First-principles data

Calculations on the (100) surface of ordered Hf0.5Ti0.5NbGe [I4mm, tetragonal] (7.6 Å slab) with DFT-PBEsol yield a work function Φ of 4.12 eV.

With DFT (r2SCAN), we obtain for the (100) surface of YIrSi3 [I4mm, tetragonal] (6.2 Å slab) a surface energy of 1.34 J/m².

Calculations on the (100) surface of Ba3In2Ge2 [Immm, orthorhombic] (11.2 Å slab) with DFT (r2SCAN) yield a work function Φ of 3.16 eV.

Calculations on YGe2 [Fddd, orthorhombic] with DFT (r2SCAN) yield a lattice parameter a of 5.605 Å, a lattice parameter b of 5.610 Å, a c-axis lattice parameter of 16.55 Å, a ρ_calc of 5.977 g/cc, a mean NN distance of 2.706 Å and an average distance from Y to its 12 nearest neighbors of 3.214 Å.

Calculations on the (100) surface of Y5SiSe4 [I4/m] (13.6 Å film) with MS1 yield a work function Φ of 2.47 eV.

With DFT (r2SCAN), we obtain for the (110) surface of RbAlO2 [I-42d, tetragonal] (4.0 Å slab) a calculated minimum vertical band gap of 3.098 eV.

With DFT-PBEsol, we obtain for the (100) surface of Fe4Pt4Ni [I4/mmm, tetragonal] (8.1 Å slab) a mean NN distance of 2.540 Å, a film thickness t from the outermost nuclear positions of 6.627 Å and a shortest interatomic contact of 2.432 Å.

With DFT-PBEsol, we obtain for Cu substituting for Fe in Mn3FeP2 [Pm] (1 in 4) (remark: doubtful: it relaxed to a cell whose proportions differ from the given one's by over 8%) a near-Fermi-level density of states (DOS, window half-width ≈ 0.4 eV) of 0.864 states/eV per atom, a cell spin magnetic moment of 0.094 Bohr magnetons and a maximum local spin moment of 2.547 Bohr magnetons.

With MACE-MPA-0+D3(BJ) (machine-learned potential), we obtain for Be2Ge2PAs3 [C2] a K0 of 91 GPa.

Calculations on the (110) surface of HfZr3NbN5 [I4mm, tetragonal] (6.8 Å slab) with DFT (r2SCAN) yield a mean NN distance of 2.187 Å, a film thickness t from the outermost nuclear positions of 4.767 Å and a shortest interatomic contact of 2.014 Å.

Calculations on Cs2SrPb2Se4 [C2/m, monoclinic] with hybrid DFT (HSE06) yield a lattice parameter a of 19.14 Å, a lattice parameter b of 4.371 Å, a c-axis lattice parameter of 9.115 Å, a ρ_calc of 5.325 g/cc, a mean NN distance of 2.987 Å and a cell angle beta (conventional cell) of 117.6 deg.

Calculations on BC2V6 [R-3, rhombohedral] with DFT (LDA) (remark: doubtful: it includes the strain energy of another functional's geometry) yield a formation energy from the elements of -0.37 eV per atom.